At the B3PW91 level, substitutional As on the C site (As_C) (site 2 of 2) in Y2C3N6 (No. 12) (1 in every 9 substituted) shows a calculated largest energy gap near the Fermi level of 1.904 eV, a calculated energy separation between the highest filled and lowest empty states of 1.904 eV, a total magnetic moment per cell of 1 μ_B and a maximum site-projected spin moment of 0.255 μ_B.